Calculated properties

[rev-vdW-DF2] subsurface interstitial O under the Al/Ru-terminated RuAl(110) surface, the most weakly bound atom of an adsorbed layer of 10.5 O atoms/nm² (8 per cell), with the others left on the surface, most stable site up to 2.15 Å deep: height of O above the clean surface's top atoms = -0.58 Å, distance from O to the nearest Al = 1.95 Å, distance from O to the nearest Ru = 2.07 Å, distance from O to the nearest other O of the layer = 2.64 Å, Bader charge of O = -1.28 e